Relaxed structures from a DFT study of interstitial Ni at the P core of the perfect 60° dislocation in GaP (F-43m)

They can include metastable forms and reference structures, such as a clean host or a free molecule. Learned potentials proposed many of the starting structures, and made any amorphous part.

The defect in the dipole's cell (Ga288NiP288, charge +2), relaxed in r2SCAN:
577
Lattice="18.2202 -18.9769 -0.8794 21.7806 18.9769 0.4988 0 0 15.4207" pbc="T T T"
P 23.838 -0.413 -0.216
P 22.113 -3.561 0.012
Ga 17.611 -2.769 -0.003
Ga 24.331 -2.754 0.014
Ga 22.28 -5.929 0.133
P 15.457 -3.608 0.075
P 19.857 -16.206 0.186
Ga 15.505 -15.422 0.241
Ga 22.137 -15.4 0.187
P 22.296 -13.031 0.218
Ga 24.564 -12.264 0.242
Ga 17.863 -12.249 0.242
P 17.903 -9.887 0.246
P 24.619 -9.871 0.22
Ga 20.117 -9.086 0.206
P 20.062 -6.718 0.151
P 26.877 -6.64 0.198
Ga 15.63 -5.966 0.208
P 29.164 -3.288 0.181
P 15.651 -13.063 0.299
Ga 26.872 -9.06 0.262
Ga 29.131 -5.748 0.26
Ga 13.524 -9.142 0.355
P 13.468 -6.811 0.36
Ga 11.189 -2.994 0.43
P 10.707 -0.673 0.4
P 11.326 -9.907 0.476
Ga 31.626 -2.631 0.47
Ga 9.097 -6.143 0.579
P 38.911 -0.419 0.629
P 6.878 -6.789 0.682
P 9.079 -3.84 0.699
P 32.254 -0.311 0.7
Ga 34.568 0.423 0.661
Ga 5.024 -2.757 0.808
P 35.064 2.757 0.799
Ga 33.117 6.756 0.918
P 5.673 -0.444 0.961
Ga 8.075 0.331 1.022
Ga 1.191 0.424 1.004
Ga 30.903 3.805 0.959
P 30.892 6.101 1.016
P 8.536 2.67 1.088
P 28.746 2.999 1.114
Ga 28.664 9.87 1.115
P 10.884 5.824 1.234
Ga 26.496 6.8 1.193
P 13.135 9.107 1.243
P 26.459 9.126 1.21
Ga 10.928 3.401 1.284
P 24.333 5.948 1.308
Ga 13.135 6.693 1.303
P 19.877 9.085 1.332
Ga 15.395 9.891 1.311
Ga 22.095 9.888 1.304
P 22.156 12.25 1.329
P 15.455 12.279 1.312
Ga 24.373 13.065 1.284
P 15.626 2.749 1.439
Ga 24.459 3.599 1.368
P 17.696 5.926 1.371
Ga 19.917 6.72 1.362
Ga 17.729 13.041 1.351
P 17.927 15.408 1.409
P 24.566 15.424 1.354
Ga 20.214 16.216 1.414
P 22.307 2.753 1.46
Ga 17.848 3.56 1.458
P 13.872 -0.495 1.593
Ga 16.039 0.4 1.633
P 20.503 -0.418 1.686
P 27.153 -0.337 1.711
Ga 22.681 0.407 1.668
P 18.748 -3.568 1.944
Ga 20.938 -2.765 1.908
P 25.568 -3.506 1.984
Ga 14.355 -2.835 1.992
Ga 27.825 -2.651 2.037
Ga 29.07 0.866 1.964
Ga 18.786 -15.403 2.12
Ga 21.188 -12.239 2.145
P 21.24 -9.869 2.136
Ga 23.478 -9.082 2.137
P 16.741 -6.741 2.136
P 23.443 -6.701 2.076
Ga 18.931 -5.932 2.07
Ga 25.68 -5.889 2.101
P 16.545 -16.233 2.154
P 18.951 -13.039 2.162
Ga 14.597 -12.251 2.24
P 27.994 -9.897 2.211
Ga 16.806 -9.098 2.179
P 30.266 -6.604 2.219
P 14.614 -9.91 2.269
Ga 12.375 -6.074 2.308
P 12.274 -3.75 2.317
Ga 10.222 -9.171 2.423
Ga 32.559 -5.878 2.355
P 32.718 -3.493 2.404
P 10.196 -6.861 2.48
Ga 35.069 -2.75 2.461
Ga 5.84 -5.978 2.636
P 35.584 -0.417 2.576
Ga 37.872 0.401 2.563
P 5.927 -3.635 2.734
Ga 8.131 -2.979 2.679
Ga 31.365 0.688 2.669
Ga 34.1 3.637 2.746
P 34.174 5.965 2.825
P 2.278 -0.402 2.896
Ga 4.595 0.405 2.908
P 31.898 2.96 2.857
P 8.765 -0.712 3.026
P 5.03 2.753 2.977
Ga 7.367 3.48 3.027
P 7.469 5.877 3.048
Ga 29.8 6.828 2.966
P 29.769 9.138 3.021
Ga 27.647 3.756 3.063
P 27.605 6.067 3.104
Ga 9.744 6.657 3.14
P 12.175 2.641 3.235
P 14.305 5.907 3.248
Ga 23.229 6.738 3.24
P 16.522 9.091 3.246
P 23.184 9.092 3.225
Ga 12.007 9.943 3.152
Ga 25.378 9.906 3.154
P 25.412 12.249 3.2
P 25.566 2.804 3.302
Ga 14.416 3.523 3.329
P 21.037 5.926 3.294
Ga 16.548 6.712 3.286
Ga 18.765 9.876 3.26
P 18.832 12.245 3.274
Ga 21.074 13.046 3.266
P 21.282 15.409 3.324
Ga 23.535 16.239 3.296
Ga 12.623 0.285 3.407
P 19 2.757 3.407
Ga 21.189 3.567 3.375
P 17.188 -0.418 3.598
P 23.838 -0.411 3.637
Ga 19.368 0.404 3.585
Ga 25.973 0.481 3.592
P 15.469 -3.605 3.941
P 22.113 -3.559 3.864
Ga 17.621 -2.764 3.854
Ga 24.331 -2.752 3.868
P 19.863 -16.209 4.033
Ga 22.145 -15.411 4.031
P 20.063 -6.718 4.005
Ga 22.28 -5.928 3.987
P 29.163 -3.287 4.037
Ga 15.506 -15.424 4.093
P 22.299 -13.039 4.067
Ga 24.566 -12.273 4.09
Ga 17.864 -12.25 4.096
P 17.904 -9.887 4.1
P 24.619 -9.876 4.072
Ga 20.118 -9.085 4.06
Ga 26.869 -9.058 4.118
P 26.875 -6.638 4.054
Ga 15.635 -5.96 4.065
Ga 29.131 -5.748 4.116
P 10.667 -0.694 4.122
P 15.653 -13.066 4.151
Ga 13.526 -9.141 4.212
P 13.474 -6.811 4.219
Ga 11.188 -2.96 4.248
P 11.326 -9.903 4.329
Ga 31.626 -2.631 4.325
Ga 9.101 -6.148 4.437
P 6.88 -6.792 4.539
P 38.925 -0.421 4.471
Ga 34.568 0.422 4.514
P 9.094 -3.856 4.557
P 32.254 -0.312 4.555
Ga 4.98 -2.752 4.689
P 35.065 2.755 4.653
Ga 1.214 0.42 4.832
Ga 30.903 3.806 4.814
Ga 33.117 6.76 4.771
P 5.538 -0.43 4.88
Ga 7.864 0.325 4.921
P 30.892 6.102 4.871
P 8.491 2.645 4.967
P 28.746 2.999 4.97
Ga 26.496 6.801 5.049
Ga 28.664 9.869 4.971
Ga 10.904 3.351 5.114
P 10.877 5.796 5.083
P 13.132 9.098 5.097
P 26.459 9.126 5.066
Ga 24.362 13.063 5.144
Ga 24.46 3.6 5.225
P 17.694 5.923 5.225
P 24.334 5.949 5.164
Ga 13.125 6.679 5.152
Ga 19.914 6.719 5.217
P 19.874 9.083 5.188
Ga 15.391 9.887 5.165
Ga 22.091 9.886 5.16
P 22.148 12.247 5.186
P 15.454 12.277 5.167
Ga 17.728 13.04 5.204
P 24.537 15.421 5.22
P 15.621 2.741 5.289
P 22.31 2.755 5.317
Ga 17.839 3.556 5.31
P 17.929 15.407 5.26
Ga 20.218 16.215 5.261
P 13.856 -0.501 5.402
P 20.521 -0.416 5.549
Ga 16.01 0.387 5.479
Ga 22.692 0.41 5.529
P 27.149 -0.336 5.568
P 18.755 -3.568 5.8
P 25.565 -3.506 5.841
Ga 14.346 -2.811 5.848
Ga 20.944 -2.764 5.765
Ga 29.068 0.866 5.821
P 23.441 -6.701 5.93
Ga 18.934 -5.931 5.926
Ga 27.824 -2.65 5.893
P 16.547 -16.234 6.006
Ga 18.789 -15.406 5.969
P 18.952 -13.042 6.015
Ga 21.189 -12.242 5.995
P 21.239 -9.87 5.989
Ga 16.808 -9.099 6.033
Ga 23.477 -9.083 5.989
P 16.746 -6.742 5.99
Ga 25.678 -5.889 5.957
Ga 14.6 -12.257 6.092
P 14.619 -9.919 6.12
P 27.993 -9.902 6.062
P 30.265 -6.606 6.073
P 12.263 -3.734 6.145
Ga 12.371 -6.057 6.157
Ga 32.558 -5.879 6.209
Ga 10.224 -9.174 6.279
P 10.199 -6.866 6.336
P 32.72 -3.494 6.258
Ga 35.072 -2.751 6.314
P 35.59 -0.418 6.427
Ga 37.881 0.399 6.409
Ga 5.838 -5.979 6.489
Ga 8.136 -2.982 6.522
Ga 31.365 0.687 6.524
P 5.929 -3.638 6.589
Ga 34.101 3.635 6.599
P 31.898 2.959 6.711
P 34.175 5.962 6.676
P 2.212 -0.399 6.773
Ga 4.49 0.422 6.792
P 5.007 2.757 6.842
Ga 29.801 6.826 6.821
P 8.756 -0.713 6.865
Ga 7.348 3.491 6.882
Ga 27.647 3.755 6.919
P 7.46 5.883 6.908
P 29.77 9.136 6.876
P 27.605 6.066 6.96
Ga 9.74 6.649 6.984
Ga 12.006 9.939 7.004
Ga 25.376 9.905 7.009
P 12.163 2.627 7.076
P 14.3 5.899 7.1
P 21.035 5.925 7.148
Ga 16.542 6.707 7.138
Ga 23.227 6.737 7.095
P 16.518 9.086 7.1
P 23.183 9.091 7.08
Ga 18.76 9.872 7.115
P 18.825 12.241 7.13
P 25.41 12.247 7.055
Ga 21.065 13.042 7.123
Ga 12.608 0.266 7.216
P 25.565 2.803 7.158
Ga 14.405 3.514 7.172
Ga 21.186 3.566 7.229
P 21.263 15.406 7.184
Ga 23.506 16.238 7.16
P 18.996 2.755 7.259
P 17.191 -0.42 7.441
Ga 19.366 0.403 7.438
P 23.834 -0.411 7.501
Ga 25.97 0.48 7.452
P 22.111 -3.559 7.724
Ga 17.622 -2.763 7.706
Ga 24.33 -2.752 7.726
Ga 22.278 -5.928 7.844
P 15.473 -3.605 7.786
P 19.852 -16.207 7.893
Ga 15.509 -15.424 7.949
Ga 22.13 -15.4 7.888
P 22.294 -13.031 7.925
Ga 24.561 -12.264 7.945
P 24.617 -9.871 7.928
Ga 20.117 -9.086 7.916
P 20.06 -6.717 7.863
P 26.876 -6.641 7.908
Ga 15.637 -5.959 7.916
P 29.164 -3.287 7.891
P 15.653 -13.065 8.009
Ga 17.864 -12.251 7.951
P 17.903 -9.887 7.958
Ga 26.871 -9.062 7.971
Ga 29.131 -5.749 7.97
P 10.654 -0.692 7.994
Ga 13.531 -9.151 8.059
P 13.482 -6.825 8.053
Ga 11.185 -2.964 8.084
P 11.331 -9.915 8.179
Ga 31.628 -2.631 8.179
Ga 9.1 -6.154 8.289
P 38.899 -0.421 8.336
P 6.879 -6.797 8.391
P 9.093 -3.86 8.405
P 32.259 -0.312 8.408
Ga 34.574 0.422 8.367
Ga 4.968 -2.754 8.533
P 35.067 2.756 8.508
Ga 33.12 6.751 8.624
P 5.501 -0.428 8.726
Ga 7.824 0.311 8.736
Ga 1.171 0.426 8.704
Ga 30.904 3.803 8.669
P 30.893 6.098 8.725
P 8.472 2.635 8.818
P 28.746 2.997 8.824
Ga 28.663 9.864 8.825
Ga 10.881 3.354 8.939
P 10.871 5.795 8.932
Ga 26.494 6.797 8.904
P 26.457 9.123 8.92
P 24.331 5.946 9.019
Ga 13.122 6.676 9.001
P 13.13 9.095 8.951
P 19.872 9.081 9.043
Ga 15.389 9.884 9.019
Ga 22.088 9.883 9.014
P 22.144 12.245 9.041
P 15.452 12.274 9.022
Ga 24.358 13.06 8.998
P 15.614 2.739 9.138
Ga 24.457 3.597 9.08
P 17.691 5.921 9.079
Ga 19.911 6.716 9.071
Ga 17.725 13.037 9.061
P 17.922 15.405 9.119
P 24.528 15.418 9.073
Ga 20.208 16.213 9.123
P 13.871 -0.507 9.22
P 22.305 2.751 9.171
Ga 17.835 3.554 9.161
Ga 16.017 0.387 9.315
P 20.497 -0.418 9.415
P 27.153 -0.338 9.423
Ga 22.676 0.406 9.391
Ga 20.937 -2.765 9.624
P 18.746 -3.566 9.66
P 25.567 -3.507 9.695
Ga 14.359 -2.815 9.695
Ga 27.825 -2.652 9.748
Ga 29.072 0.864 9.673
Ga 18.786 -15.404 9.831
P 21.239 -9.868 9.846
Ga 23.477 -9.082 9.846
P 16.738 -6.738 9.85
P 23.442 -6.701 9.786
Ga 18.929 -5.93 9.784
Ga 25.679 -5.89 9.812
P 16.544 -16.234 9.866
P 18.951 -13.04 9.873
Ga 21.187 -12.239 9.855
P 27.993 -9.907 9.919
Ga 16.805 -9.095 9.89
P 30.264 -6.607 9.928
Ga 14.598 -12.251 9.95
P 14.613 -9.91 9.981
Ga 12.386 -6.098 9.993
P 12.293 -3.781 9.951
Ga 10.227 -9.193 10.127
Ga 32.557 -5.88 10.065
P 32.717 -3.494 10.114
P 10.208 -6.889 10.175
Ga 35.068 -2.751 10.173
Ga 5.834 -5.99 10.339
P 35.583 -0.417 10.288
Ga 37.871 0.401 10.277
P 5.911 -3.646 10.435
Ga 8.115 -3.006 10.36
Ga 31.368 0.687 10.377
Ga 34.102 3.636 10.455
P 34.175 5.964 10.534
P 2.2 -0.397 10.63
Ga 4.47 0.43 10.637
P 31.899 2.959 10.566
P 8.661 -0.707 10.725
P 4.997 2.762 10.696
Ga 7.335 3.499 10.724
Ga 29.8 6.821 10.675
P 29.77 9.129 10.729
Ga 27.646 3.752 10.773
P 7.457 5.888 10.762
P 27.604 6.062 10.814
Ga 9.74 6.643 10.839
P 12.151 2.671 10.92
Ga 23.224 6.733 10.95
P 23.179 9.087 10.934
Ga 12.005 9.937 10.858
Ga 25.373 9.9 10.863
P 25.406 12.243 10.909
Ga 12.648 0.362 10.986
P 25.565 2.801 11.012
Ga 14.41 3.528 11.021
P 14.299 5.906 10.954
P 21.031 5.918 11.003
Ga 16.544 6.707 10.993
P 16.518 9.086 10.956
Ga 18.761 9.871 10.971
P 18.825 12.241 10.986
Ga 21.066 13.042 10.979
P 21.264 15.405 11.042
Ga 23.508 16.237 11.018
P 18.987 2.749 11.113
Ga 21.181 3.559 11.084
P 17.129 -0.425 11.318
Ga 19.33 0.397 11.31
Ga 25.972 0.478 11.305
P 23.837 -0.413 11.353
P 10.717 -0.812 11.506
P 22.112 -3.561 11.578
Ga 17.609 -2.767 11.569
Ga 24.331 -2.755 11.581
P 20.061 -6.718 11.718
Ga 22.279 -5.929 11.699
P 15.455 -3.598 11.653
P 29.164 -3.288 11.746
P 19.854 -16.206 11.753
Ga 15.506 -15.423 11.806
Ga 22.133 -15.401 11.752
P 22.295 -13.032 11.783
Ga 24.562 -12.264 11.804
Ga 17.863 -12.25 11.808
P 17.903 -9.887 11.812
P 24.618 -9.871 11.784
Ga 20.117 -9.086 11.772
Ga 26.871 -9.061 11.826
P 26.876 -6.641 11.763
Ga 15.626 -5.957 11.779
Ga 29.131 -5.749 11.825
P 15.652 -13.064 11.864
Ga 13.524 -9.139 11.924
P 13.466 -6.807 11.93
Ga 11.202 -3.081 11.883
P 11.326 -9.908 12.041
Ga 31.626 -2.631 12.035
Ga 9.106 -6.199 12.125
P 6.878 -6.807 12.239
P 9.099 -3.91 12.216
P 38.907 -0.419 12.198
Ga 34.568 0.423 12.227
P 32.254 -0.311 12.265
Ga 4.979 -2.763 12.389
P 35.065 2.756 12.365
Ga 30.904 3.804 12.524
Ga 33.118 6.756 12.483
P 5.48 -0.421 12.574
Ga 1.185 0.426 12.574
Ga 7.737 0.383 12.574
P 30.893 6.1 12.581
P 8.461 2.66 12.672
P 28.746 2.998 12.679
Ga 28.661 9.855 12.678
Ga 10.895 3.346 12.821
P 10.874 5.79 12.795
Ga 26.493 6.794 12.758
P 13.13 9.097 12.807
P 26.455 9.119 12.774
Ga 24.457 3.596 12.934
P 17.685 5.91 12.935
P 24.33 5.944 12.873
Ga 13.125 6.679 12.86
Ga 19.909 6.709 12.926
P 19.871 9.076 12.898
Ga 15.39 9.886 12.875
Ga 22.089 9.881 12.87
P 22.146 12.244 12.896
P 15.452 12.275 12.878
Ga 17.726 13.039 12.917
Ga 24.361 13.059 12.853
P 24.535 15.42 12.931
P 15.593 2.734 12.998
P 22.305 2.751 13.025
Ga 17.832 3.538 13.018
P 17.924 15.406 12.975
Ga 20.21 16.215 12.981
P 13.634 -0.521 13.117
Ga 15.93 0.382 13.198
Ga 22.682 0.406 13.239
P 20.506 -0.422 13.258
P 27.153 -0.338 13.278
P 18.748 -3.569 13.513
Ga 20.939 -2.769 13.477
Ga 29.07 0.865 13.531
P 23.443 -6.702 13.641
Ga 18.931 -5.933 13.638
P 25.568 -3.508 13.55
Ga 14.325 -2.82 13.56
Ga 27.825 -2.652 13.603
Ni 11.109 -0.626 13.632
P 16.544 -16.232 13.722
Ga 18.786 -15.402 13.689
P 18.951 -13.039 13.729
Ga 21.187 -12.239 13.711
P 21.239 -9.868 13.702
Ga 16.805 -9.098 13.744
Ga 23.478 -9.082 13.702
P 16.74 -6.742 13.701
Ga 25.68 -5.89 13.667
Ga 14.597 -12.252 13.805
P 14.614 -9.912 13.835
P 27.995 -9.901 13.773
P 30.266 -6.605 13.783
Ga 12.361 -6.065 13.875
Ga 32.558 -5.878 13.92
P 12.236 -3.732 13.864
Ga 10.221 -9.181 13.992
P 10.191 -6.872 14.048
P 32.718 -3.493 13.97
Ga 35.069 -2.75 14.029
P 35.583 -0.416 14.144
Ga 37.872 0.402 14.133
Ga 5.853 -5.977 14.19
Ga 8.199 -3.006 14.173
Ga 31.365 0.688 14.235
P 5.974 -3.63 14.274
P 9.008 -0.756 14.31
Ga 34.101 3.636 14.312
P 31.898 2.96 14.422
P 34.174 5.964 14.391
P 2.23 -0.396 14.495
Ga 4.518 0.423 14.529
Ga 29.8 6.824 14.532
P 5.01 2.762 14.559
Ga 7.345 3.507 14.597
Ga 27.647 3.754 14.629
P 7.461 5.893 14.621
P 29.767 9.133 14.587
P 27.604 6.065 14.669
Ga 9.743 6.652 14.699
Ga 12.007 9.941 14.715
Ga 25.38 9.906 14.718
P 12.187 2.706 14.82
P 14.311 5.927 14.814
Ga 23.227 6.736 14.805
P 16.524 9.094 14.811
P 23.185 9.091 14.789
Ga 18.766 9.876 14.826
P 18.83 12.245 14.841
P 25.421 12.251 14.761
Ga 21.071 13.044 14.834
P 25.565 2.802 14.867
Ga 14.441 3.557 14.897
Ga 21.185 3.561 14.939
P 21.034 5.922 14.859
Ga 16.555 6.718 14.85
P 21.271 15.408 14.897
Ga 23.517 16.24 14.876
P 18.991 2.752 14.97
P 17.144 -0.425 15.146
Ga 12.744 0.432 15.108
Ga 19.343 0.4 15.138
Ga 25.972 0.479 15.159
